Compound; Symmetry; System; Theory; Work function [eV]
Sc₃IrGa₃Ge₂(112̄0) surface; P6̄2m; Ga termination above 2 Sc; DFT-r2SCAN; 3.30